First-principles data

Formula  Symmetry  System  Theory  Remark  Semilocal ionisation energy [eV]  Semilocal electron affinity [eV]
NaAs₄S₆Br  C2/m, monoclinic  (011) surface plane  r2SCAN+rVV10  a learned potential puts a cut that couldn't be used 0.10 J/m² lower  6.20  4.60
CsPrTeBr₂  Pnma, orthorhombic  (101) surface plane, against: GaAs  r2SCAN+rVV10  4f levels left out  5.32  3.09
CsMgSiTe3  C2/m  (001) surface  r2SCAN+rVV10  edges about 2.4 eV deeper on a face of like energy  1.83  -0.37
Li2HfCl6  P-31m  (0001) surface  r2SCAN+rVV10  -  8.49  4.34
N2H8ThW6S20Br8Cl6  P-1  (001) surface, against: water  r2SCAN+rVV10  from the mean of two faces 0.6 eV apart  5.50  3.06
Cs₃Ga₂AsSe₃  Pnma, orthorhombic  (101) surface plane  r2SCAN+rVV10  about 0.5 eV more on a face of like energy  2.86  1.08
Ag2Nb3O7F3  P21  (100) surface  r2SCAN meta-GGA  -  8.31  6.25
HgOS  Ama2, orthorhombic  (011) surface plane  r2SCAN+rVV10  -  6.88  4.59